formula  case  functional  remark  result
single TaOI₂ sheet adopting the NbOI₂ crystal structure  optimized from a polar starting geometry  r2SCAN+rVV10  not checked against measurements; it has no polar well  Ta-O bond length (6-coordinated Ta) 1.93 Å; minimum Ta–I distance for 6-fold coordinated Ta 2.77 Å; longest Ta–I bond length (6-fold coordinated Ta) 2.89 Å
the gas-phase protolysis Ta(CH3)3Cl2 + HCOOH → Ta(HCOO)(CH3)2Cl2 + CH4  -  ωB97X-D3(BJ)  -  length of the newly formed Ta–O bond in the first product 2.05 Å; Mayer bond order of the new Ta-O bond in the first product 1.04; q_Hirshfeld(Ta) in product 1 0.70 e; H-C distance (new bond, second product) 1.10 Å; H–C Mayer bond order in the second product (new bond) 1.00
an intermediate of the gas-phase ligand exchange Ta(CH3O)5 + AlCl3 → Ta(CH3O)4Cl + Al(CH3O)Cl2  singlet, with both the old and the new bonds  ωB97X-D3(BJ)  -  length of the Ta–O bond that is cleaved in the reaction 2.18 Å; Mayer bond order of the Ta–O bond broken in the reaction 0.41; length of the Al–Cl bond that is cleaved in the reaction 2.20 Å; Mayer bond order of the Al–Cl bond broken in the reaction 0.82; Ta–Cl distance (bond formed in the reaction) 2.70 Å; Mayer bond order of the Ta–Cl bond formed in the reaction 0.38
second transition state for Ta–O bond breaking in Ta₂O₅ wet etching by aqueous F⁻ (cluster model TaO(OH)₂-OTaO(OH)₂)  1 further explicit water, etchant at 1 mol/L, a path on which the metal first binds the new group; at this point: Ta-O breaks  B3LYP-D4/C-PCM  -  Ta-O bond distance (bond to the leaving group) 3.213 Å; imaginary frequency (absolute value) 64 1/cm
protonolysis reaction TaH₃(CH₃O)₂(g) + H₂(g) → TaH₄(CH₃O)(g) + CH₃OH(g)  -  ωB97X-D3(BJ)  -  d(Ta-O) for the reacting bond of reactant 1 1.86 Å; MBO of the reacting Ta–O bond in reactant 1 1.14; Hirshfeld charge q_Ta in reactant 1 0.59 e; hydrogen-hydrogen internuclear separation in the reacting bond of the second reactant 0.76 Å; H-H Mayer bond order (reacting bond, second reactant) 1.00